First-principles data

formula	symmetry	functional	absorption of a small sphere in water (400 to 700 nm) [μm²/μm³]	absorption of a small sphere in water (700 to 1350 nm) [μm²/μm³]
Y3Zn3Si2	#63	r2SCAN	19	6.3
Hg2SeS	#115	r2SCAN+rVV10	11	3.3